Simulation summary

ordered CdSe$_{0.375}$Te$_{0.625}$ (Pm), [010] axis strained uniaxially by -1.2% by LDA => mean atomic volume 30.8 A^3/atom
wurtzite indium antimonide by PBE+D3(BJ) => B$_0$ 41 GPa [experimental value: InSb (zincblende, F-43m): bulk modulus = 48 GPa (low-temperature limit)]
Ag3Zn3CdSn (Pmm2), +0.8% biaxial strain in the (100) plane by PBEsol (remark: doubtful: the k-mesh, or the interpolation on it, may be too coarse) => average DOS within approximately ±0.2 eV of the Fermi level 0.292 states/eV per atom
FeNi$_2$Pt$_3$ (P2/m), under biaxial strain of +0.8% in the (001) plane by EAM (force field) => E$_{strain}$ 1.437 meV per atom, mean in-plane stress (negative in compression) 2.257 GPa
CoPd (R-3m) by LAK => average DOS within approximately ±0.2 eV of the Fermi level 0.962 states/eV per atom, average electron speed at the Fermi level 3.977 10⁵ m/s, spin polarization near the Fermi level -76.17 %, highest spin moment of any atom 2.133 Bohr magnetons [experimental value: CoPd (phase not stated): ordered moment = 1.97 μB (for Co, neutron diffraction)]
HgZnSSe (Pmm2) by HSE06 => calculated bandgap 1.15 eV
Al2O3 (R3m), +2.4% uniaxial strain along [0001] by PBE => E$_{strain}$ 5.291 meV per atom, axial stress under uniaxial loading (tensile positive) 7.812 GPa
HfPtTe$_4$ (P2/m) by LDA => average DOS within approximately ±0.2 eV of the Fermi level 0.412 states/eV per atom
high-temperature hexagonal cesium copper trichloride (P6$_3$/mmc) by PBE => cell parameter a 7.343 Å, lattice parameter c 6.038 Å, density 3.566 g/cm3, mean nearest-neighbour distance 2.701 Å [experimental value: a = 7.245, c = 6.15 Å (α, hexagonal perovskite, 466 K)]
Co$_4$KNaSe$_4$ (C2/m), under biaxial strain of -0.75% in the (001) plane by PBE => d$_{max}$ from Co to its first coordination shell 2.364 Å, strain along the (001) plane normal 0.529 %
CdMnSeTe (R3m), [0001] axis strained uniaxially by -1% by PBEsol (remark: not the ground state) => directionally averaged hole effective mass (harmonic mean) 0.127 mₑ, highest spin moment of any atom 4.236 Bohr magnetons, E$_{strain}$ 0.463 meV per atom, axial stress under uniaxial loading (tensile positive) -0.446 GPa
Fe$_2$MnNi$_7$Pd$_2$ (P4mm) by PET-OMat-S (machine-learned potential) => elastic stiffness coefficient c$_{44}$ 121.3 GPa
Ir$_{11}$Ni (P$\bar{6}$m2), P = 4 GPa by PET-OMAD-S (machine-learned potential) => mean atomic volume 13.6 A^3/atom
GeTeO4 (Cmmm), at 15 GPa by PBEsol (remark: doubtful) => shortest Ge–neighbor distance in the first coordination shell 1.849 Å
CuLi$_2$O$_2$Tl (I4mm) by PBEsol => mean atomic volume 12.4 A^3/atom
iron(III) sulfide (Fe$_2$S$_3$) (R$\bar{3}$c), [0001] axis strained uniaxially by -1.5% by PET-MAD-S 1.6 (machine-learned potential) => E$_{strain}$ 0.991 meV per atom, axial stress under uniaxial loading (tensile positive) -1.543 GPa